1. rhombohedral Pb3Sn2SeTe4 (R3m): PET-OMAD-S (machine-learned potential) lowest optical phonon at the zone centre (negative if imaginary) 33.40 cm⁻¹